| Compound | Space group | Case | Method | Remark | Result |
|---|---|---|---|---|---|
| NaTiNBr | R3m, No. 160 | +2% biaxial strain in (11-20), no Poisson relaxation | DFT (PBE) | doubtful | electronic DOS in a window of about ±0.2 eV centered on the Fermi energy 0.319 states/eV per atom; spin polarization near the Fermi level 66.40 % |
| L12 Cu3Al | Pm-3m | - | WC | - | electronic DOS in a window of about ±0.2 eV centered on the Fermi energy 0.304 states/eV per atom; average Fermi velocity 10.31 10⁵ m/s |
| PtPdGeSi | P2_1/m, No. 11 | ε_biax = +1% in the (100) plane | optB88-vdW | - | electronic DOS in a window of about ±0.2 eV centered on the Fermi energy 0.309 states/eV per atom; strain energy 1.851 meV/atom; average in-plane stress (tensile positive) 1.641 GPa |
| CuPt-ordered Ga2AsSb | R3m | at 4.5 GPa | DFT (PBEsol) | - | electronic DOS in a window of about ±0.2 eV centered on the Fermi energy 0.019 states/eV per atom |
| Al2B2N3Sb | Amm2, No. 38 | - | DFT (PBE) | - | electronic DOS in a window of about ±0.2 eV centered on the Fermi energy 0.187 states/eV per atom |
| Na6CSe | R-3m, No. 166 | - | rSCAN | - | electronic DOS in a window of about ±0.2 eV centered on the Fermi energy 0.448 states/eV per atom |
| Pd6GeSi2 | P-6, No. 174 | at 3 GPa | DFT (PBEsol) | - | electronic DOS in a window of about ±0.2 eV centered on the Fermi energy 0.228 states/eV per atom |
| LaAgGa3 | I-4m2, No. 119 | - | DFT (PBEsol) | - | electronic DOS in a window of about ±0.2 eV centered on the Fermi energy 0.259 states/eV per atom |
| ordered Hg0.5Cd0.5Te | R-3m, No. 166 | - | LDA (VWN) | - | electronic DOS in a window of about ±0.2 eV centered on the Fermi energy 0.542 states/eV per atom; average Fermi velocity 6.633 10⁵ m/s |
| Ta2Co | I4/mcm, No. 140 | - | DFT (PBEsol) | - | electronic DOS in a window of about ±0.2 eV centered on the Fermi energy 0.824 states/eV per atom; ħω_p (directional average) 3.737 eV; free-carrier plasma energy in the ab plane 3.772 eV; intraband plasma frequency ωp (E ∥ c) 3.666 eV; ρ0λ averaged over transport directions 12.45 10⁻¹⁶ Ω m²; product of resistivity and electron mean free path in the ab plane 12.38 10⁻¹⁶ Ω m² |
| AgCuIn | Imm2, No. 44 | at 3 GPa | vdW-DF | - | electronic DOS in a window of about ±0.2 eV centered on the Fermi energy 0.268 states/eV per atom; average Fermi velocity 11.76 10⁵ m/s |
| PtZnAl4 | I422, No. 97 | - | DFT (PBE) | - | electronic DOS in a window of about ±0.2 eV centered on the Fermi energy 0.349 states/eV per atom |
| Ru3Pd2Ge2Si3 | Cmmm, No. 65 | - | TPSS | doubtful | electronic DOS in a window of about ±0.2 eV centered on the Fermi energy 0.304 states/eV per atom |
| Sr2RuNbO6 | C2/m, No. 12 | -2% uniaxial strain parallel to [010] | DFT (PBE) | - | electronic DOS in a window of about ±0.2 eV centered on the Fermi energy 0.314 states/eV per atom; spin polarization near the Fermi level -82.40 %; maximum atom-resolved spin moment 0.794 μ_B |
| PdAuAl4 | R-3m | - | DFT (PBEsol) | - | electronic DOS in a window of about ±0.2 eV centered on the Fermi energy 0.344 states/eV per atom |
| WMo2 | P-3m1, No. 164 | -2.4% uniaxial strain parallel to [0001] | DFT (PBEsol) | - | electronic DOS in a window of about ±0.2 eV centered on the Fermi energy 0.561 states/eV per atom; average Fermi velocity 7.510 10⁵ m/s; uniaxial stress (tension positive) -8.045 GPa |